Crystal & Symmetry & System & Method & Remark & Result \\
\hline
α-cristobalite SiO2(101) with 4.9 single silanols per nm² & - & Mn atom (in HMnS; bonded to S, and to 2 O of the surface) of the adsorbed product of the step O-Mn(EtCp)* + H2S → O-Mn(SH)* + EtCpH (earlier: Mn(EtCp)2 binds at O-H and loses EtCp as EtCpH), coverage 0.61 per nm² & r2SCAN on r2SCAN+rVV10 geometries & the product may have lower forms; less sure, as electrons probably drifted into a level that the hole pulls down & Mn Bader charge (core-hole state, incl. hole charge) 1.54 e; local spin magnetic moment on Mn in the core-hole state 3.73 μ_B; increase in the adsorbate's Bader electron population with the core hole (an overestimate of the charge transfer) 0.42 \\
hexagonal B$_2$Hf & P6/mmm, No. 191 & Mn substituting for B & r2SCAN & - & q$_{Bader}$(Mn) -0.35 e; magnetic moment on the Mn atom 2.70 μ_B; relaxation volume 12.5 Å³; d$_{min}$(Mn-B) 1.97 angstrom \\
cubic CZr & Fm$\bar{3}$m, No. 225 & vacancy-mediated migration of Mn, occupying the Zr lattice site, associated with a missing Zr atom & r2SCAN & - & net atomic charge of Mn from Bader analysis, lowest-energy state 1.22 e; magnetic moment of Mn in the lowest-energy state 2.78 μ_B; ΔV$_{rel}$ (ground state) -4.0 Å³; shortest Mn-C distance in the lowest-energy state 2.06 angstrom \\
extra Mn atom in porous organosilicate glass (SiCOH) with two methyl groups to three Si & - & defect charge +1, energetically preferred site of each cell, arithmetic mean over cells & r2SCAN & the glass is a bond-switching model & net atomic charge of Mn from Bader analysis 0.89 e; total spin magnetic moment 6 μ_B \\
an extra Mn atom in amorphous Si2N2O & - & charge +1, mean over cells & r2SCAN & a learned potential made the glass & q$_{Bader}$(Mn) at the migration saddle 1.02 e; saddle-point net spin moment for migration 4 μ_B; shortest interatomic distance to Mn at the migration transition state 2.07 angstrom; elastic strain energy of the glass network at the migration transition state 1.00 eV \\